- CdSn₃O₄ [I4mm]: rVV10 E_form -1.30 eV per atom
- CBrN [P4/nmm], external pressure of 1 GPa: HSE06+D3 cell parameter a 4.783 Å, cell length c 5.719 Å, crystallographic density Dx 2.689 g/cc, mean nearest-neighbor separation 1.362 Å, minimum first-shell coordination distance d_min of C 1.157 Å, d_max from C to its first coordination shell 1.157 Å; vs experiment: CBrN (Pmmn) at ambient pressure: density 2.005 g/cm³
- TiTaRuCo₃ [R3m]: mBEEF near-Fermi-level density of states (DOS, window half-width ≈ 0.2 eV) 1.272 states/eV per atom
- C₁₈H₁₀Cl₂O₂S₂ [P1̄], external pressure of 1.5 GPa: r2SCAN+D4 (remark: doubtful) me* 4.90 mₑ
- Ni₃Pt₅Si₄ [I4̄2m], ordered, space group I4̄2m, 42% unlike pairs: DFT-r2SCAN E_form -0.62 eV per atom
- NiPd2Sn4 [Cm], -3% biaxial strain in the (010) plane: DFT-r2SCAN near-Fermi-level density of states (DOS, window half-width ≈ 0.2 eV) 0.367 states/eV per atom, strain energy 17.55 meV/atom, average in-plane stress (tensile positive) -5.144 GPa
- CaYLi2In2 [P-3m1]: vdW-DF2 (remark: doubtful: it includes the strain energy of another functional's geometry) E_form -0.33 eV per atom
- Ti₂Fe₂Co₂AlGa [P4̄m2]: DFT-r2SCAN elastic stiffness coefficient c33 392.8 GPa, elastic stiffness coefficient c44 147.6 GPa, Poisson's ratio (Voigt–Reuss–Hill average) 0.223, longitudinal wave velocity of the polycrystalline aggregate 7.391 km s⁻¹, vt (polycrystal) 4.415 km s⁻¹, θD from elastic constants 636.4 K